Calculated properties

At the DFT-LDA level, 2H-NbS2 (ε_[11-20] = +3%, uniaxial) shows an average volume per atom of 17.9 Å³ per atom.
At the r2SCAN-L level, Hg6STe5 (C222) shows a calculated band gap Eg of 0.00 eV.
At the PET-OMAD-S (machine-learned potential) level, rhombohedral indium gallium nitride (InGaN2) (R3m) (under 8 GPa pressure) shows an average volume per atom of 12.8 Å³ per atom.
According to SevenNet-0 (machine-learned potential), monoclinic ZnCd2Al3Bi3S3 (Cm) has a formation energy from the elements of -0.33 eV per atom.
In the lab, unstrained FeB (FeB type, Pnma) shows a saturation moment per atom of 0.56 μB (bulk magnetic measurements). At the BEEF-vdW level, orthorhombic iron boride (FeB) (Cmcm) (under +6.75% shear between [100] and [001]) shows a net magnetization of 0.77 μB/atom.
At the HSE level, orthorhombic scandium indium sulfide (ScIn2S4) (Imma) shows a formation energy from the elements of -1.10 eV per atom.
At the GGA-PBEsol level, rhombohedral Hf-W-Ga compound Hf2WGa3 (R-3m) (using the Hf2WAl3 cell parameters) shows a calculated band gap Eg of 0.00 eV.
At the GGA-PBEsol level, triclinic AgGaCl3Br (P1) (ε_[100] = -2%, uniaxial) shows a strain energy per atom of 0.163 meV per atom and a tension-positive uniaxial stress of -0.088 GPa.